{"formula": "a-InGaZnO4", "case": "Ga atom (bonded to 4 O; 3.61 Å from the defect) at an O vacancy (charge 0; the missing O was bonded to 3 In and 1 Ga; nearest metals Ga at 1.8 Å, In at 2.0 Å, In at 2.3 Å, In at 2.6 Å and Ga at 3.6 Å)", "xc": "LAK on r2SCAN geometries", "remark": "such values missed their lab check; a learned potential made the glass; it may ionize in a larger cell", "⁷¹Ga quadrupole coupling constant (C_Q) [MHz]": 12.3}
{"formula": "a-InGaO (In:Ga = 1:1)", "case": "Ga atom (neighbours O at 1.80, 1.83 and 1.86 Å; H at 1.70 Å; nearest metal Ga at 3.18 Å; 1.7 Å from the defect) at an O vacancy holding two H (charge +2; as one H on metal and a hydroxyl; the missing O was bonded to 1 In and 2 Ga; nearest metals Ga at 1.8 Å, Ga at 1.9 Å, In at 2.4 Å, Ga at 3.4 Å and In at 3.8 Å)", "xc": "DFT (r2SCAN)", "remark": "such values missed their lab check; a learned potential made the glass; the sign means little, as η is near 1", "⁷¹Ga quadrupole coupling constant (C_Q) [MHz]": 24.4, "EFG tensor asymmetry": 0.89}
{"formula": "amorphous In-Ga-Zn oxide (In:Ga:Zn = 5:1:3)", "case": "Ga atom (bonded to 4 O; 3.47 Å from the defect) at interstitial H (charge +1; as a hydroxyl; nearest metals Ga at 2.4 Å, Zn at 2.5 Å, Zn at 2.6 Å, Zn at 3.1 Å and Ga at 3.2 Å)", "xc": "LAK on r2SCAN geometries", "remark": "such values missed their lab check; a learned potential made the glass; includes a lasting rearrangement of the glass", "⁷¹Ga quadrupole coupling constant (C_Q) [MHz]": 19.1}
{"formula": "a-GaZnO (Ga:Zn = 2:1)", "case": "Ga atom (bonded to 4 O; 3.82 Å from the defect) at interstitial H (charge -1; as a hydroxyl; nearest metals Ga at 2.4 Å, Zn at 2.4 Å, Ga at 2.7 Å, Ga at 2.9 Å and Ga at 2.9 Å)", "xc": "DFT (r2SCAN)", "remark": "such values missed their lab check; a learned potential made the glass; metals trap two of the electrons, and in HSE06 such forms are almost never as stable as charge +1; includes a lasting rearrangement of the glass", "⁷¹Ga quadrupole coupling constant (C_Q) [MHz]": 15.9, "EFG tensor asymmetry": 0.30}
{"formula": "a-InGaZnO (In:Ga:Zn = 2:3:1)", "case": "Ga atom (bonded to 4 O; 3.73 Å from the defect) at interstitial H (charge +1; as a hydroxyl; nearest metals Ga at 2.4 Å, In at 2.6 Å, In at 2.9 Å, Zn at 3.0 Å and Ga at 3.1 Å)", "xc": "LAK on r2SCAN geometries", "remark": "such values missed their lab check; a learned potential made the glass; includes a lasting rearrangement of the glass", "⁷¹Ga quadrupole coupling constant (C_Q) [MHz]": -20.2}
{"formula": "a-Ga2O3", "case": "Ga atom (neighbours O at 1.88, 1.91, 1.94, 1.95 and 1.96 Å; nearest metal Ga at 2.83 Å; 2.47 Å from the defect) at interstitial H (charge +1; as a hydroxyl; nearest metals Ga at 2.4 Å, Ga at 2.5 Å, Ga at 3.0 Å, Ga at 3.3 Å and Ga at 3.4 Å)", "xc": "DFT (r2SCAN)", "remark": "such values missed their lab check; a learned potential made the glass", "⁷¹Ga quadrupole coupling constant (C_Q) [MHz]": 16.7, "EFG tensor asymmetry": 0.51}
{"formula": "a-InGaO (In:Ga = 1:5)", "case": "Ga atom (neighbours O at 1.88, 1.93, 2.00 and 2.16 Å; H at 1.55 Å; nearest metal Ga at 2.83 Å; 1.55 Å from the defect) at an O vacancy holding two H (charge +2; as one H on metal and a hydroxyl; the missing O was bonded to 3 Ga; nearest metals Ga at 2.0 Å, Ga at 2.2 Å, Ga at 2.6 Å, Ga at 3.2 Å and Ga at 3.4 Å)", "xc": "HSE06 on r2SCAN geometries", "remark": "such values missed their lab check; a learned potential made the glass", "⁷¹Ga quadrupole coupling constant (C_Q) [MHz]": -40.6, "EFG tensor asymmetry": 0.30}
{"formula": "a-InGaZnO (In:Ga:Zn = 2:2:1)", "case": "Ga atom (bonded to 4 O; 3.87 Å from the defect) at interstitial H (charge -1; as H on metal; nearest metals In at 1.7 Å, In at 3.1 Å, In at 3.2 Å, Ga at 3.4 Å and Ga at 3.5 Å)", "xc": "HSE06 on r2SCAN geometries", "remark": "such values missed their lab check; a learned potential made the glass; usually not the lowest form at this charge; includes a lasting rearrangement of the glass", "⁷¹Ga quadrupole coupling constant (C_Q) [MHz]": -13.0}
{"formula": "a-InGaZnO (In:Ga:Zn = 4:2:3)", "case": "Ga atom (bonded to 5 O; 3.96 Å from the defect) at an O vacancy holding one H (charge -1; as H on metal; the missing O was bonded to 3 In; nearest metals In at 1.7 Å, In at 2.1 Å, In at 2.3 Å, Ga at 3.0 Å and Zn at 3.1 Å)", "xc": "LAK on r2SCAN geometries", "remark": "such values missed their lab check; a learned potential made the glass; it may ionize in a larger cell; metals trap two of the electrons, and in HSE06 such forms are almost never as stable as charge +1", "⁷¹Ga quadrupole coupling constant (C_Q) [MHz]": 11.1}
{"formula": "a-InGaZnO (In:Ga:Zn = 1:1:2)", "case": "Ga atom (bonded to 4 O; 3.44 Å from the defect) at an O vacancy holding one H (charge -1; as H on metal; the missing O was bonded to 1 In and 2 Zn; nearest metals Zn at 1.6 Å, Zn at 1.9 Å, In at 2.0 Å, Zn at 3.0 Å and Zn at 3.1 Å)", "xc": "HSE06 on r2SCAN geometries", "remark": "such values missed their lab check; a learned potential made the glass; it may ionize in a larger cell; metals trap two of the electrons, and in HSE06 such forms are almost never as stable as charge +1", "⁷¹Ga quadrupole coupling constant (C_Q) [MHz]": 15.8}
{"formula": "amorphous In-Ga-Zn oxide (In:Ga:Zn = 1:1:4)", "case": "Ga atom (neighbours O at 1.87, 1.92, 1.94, 1.95 and 2.02 Å; nearest metal Zn at 2.99 Å; 2.47 Å from the defect) at interstitial H (charge +1; as a hydroxyl; nearest metals Ga at 2.5 Å, Zn at 2.5 Å, Zn at 2.6 Å, Zn at 2.7 Å and In at 2.8 Å)", "xc": "HSE06 on r2SCAN geometries", "remark": "such values missed their lab check; a learned potential made the glass; the sign means little, as η is near 1", "⁷¹Ga quadrupole coupling constant (C_Q) [MHz]": 23.7, "EFG tensor asymmetry": 0.97}
{"formula": "a-InGaZnO (In:Ga:Zn = 1:3:6)", "case": "Ga atom (bonded to 4 O at 1.81 to 1.92 Å) (the lower in coupling of 2 such), quenched structure 4, no defects", "xc": "LAK on r2SCAN geometries", "remark": "such values missed their lab check; a learned potential made the glass; the sign means little, as η is near 1", "⁷¹Ga quadrupole coupling constant (C_Q) [MHz]": -24.0}